First-principles data

HSE predicts that magnesium hafnium titanium nitride (Mg3HfTi2N6) in C2/m, #12 has a lowest zone-centre optic mode frequency (negative when imaginary) of 42.53 cm⁻¹. GGA-PBEsol gives In4BAs2PSb2 in Cm, #8 a lowest zone-centre optic mode frequency (negative when imaginary) of 30.67 cm⁻¹. GGA-PBEsol predicts that silver cobalt phosphide (AgCoP) in P4/nmm, #129 has a lowest zone-centre optic mode frequency (negative when imaginary) of 78.21 cm⁻¹. HSE predicts that lanthanum cobalt germanide (LaCoGe3) in I4mm, #107 has a lowest zone-centre optic mode frequency (negative when imaginary) of 111.1 cm⁻¹. HSE gives TiCrSi2C4 in P3m1, #156 a lowest zone-centre optic mode frequency (negative when imaginary) of 87.13 cm⁻¹. DFT-LDA gives silver zinc lead telluride (Ag2ZnPbTe4) in I-4, #82 a lowest zone-centre optic mode frequency (negative when imaginary) of 32.29 cm⁻¹. GGA-PBEsol gives BaLu3 intermetallic in P4/mmm, #123 a lowest zone-centre optic mode frequency (negative when imaginary) of 20.08 cm⁻¹. BEEF-vdW gives Rh2ZnAl intermetallic in P4/mmm, #123 a lowest zone-centre optic mode frequency (negative when imaginary) of 129.3 cm⁻¹. HSE12s predicts that HfPtCu2 in P4/mmm has a lowest zone-centre optic mode frequency (negative when imaginary) of 63.47 cm⁻¹. PET-MAD-S 1.6 (machine-learned potential) gives PbZn3Se2STe in Cm (on the lattice of CdZn3Se2STe) a lowest zone-centre optic mode frequency (negative when imaginary) of 30.07 cm⁻¹. GGA-PBEsol predicts that SiGe4C in P3m1, #156 (uniaxial strain ε = +2.25% along [1-100]) has a lowest zone-centre optic mode frequency (negative when imaginary) of 62.47 cm⁻¹. HSE predicts that GaAl2P3 in Immm has a lowest zone-centre optic mode frequency (negative when imaginary) of 53.31 cm⁻¹. r²SCAN predicts that tantalum tungsten boride (TaW2B6) in R-3m, #166 has a lowest zone-centre optic mode frequency (negative when imaginary) of 98.52 cm⁻¹. r2SCAN+D3(BJ)-ATM gives CsHTe in P2_1/m, #11 a lowest zone-centre optic mode frequency (negative when imaginary) of 17.16 cm⁻¹, a relative permittivity εr (electronic contribution, averaged over directions) of 3.183 and a directionally averaged long-wavelength refractive index of 1.784. Stillinger-Weber (force field) gives Cd2ZnS2Se in P1, #1 a lowest zone-centre optic mode frequency (negative when imaginary) of 42.82 cm⁻¹. GGA-PBEsol predicts that SrCaNiGa intermetallic in R3m, #160 has a lowest zone-centre optic mode frequency (negative when imaginary) of 81.96 cm⁻¹, a phonon-limited in-plane resistivity ρab at 300 K of 25.04 μΩ·cm, a phonon-limited electrical resistivity ρc at 300 K of 31.11 μΩ·cm, an electron-phonon coupling parameter of 0.495 and an electron MFP at 300 K of 6.136 nm.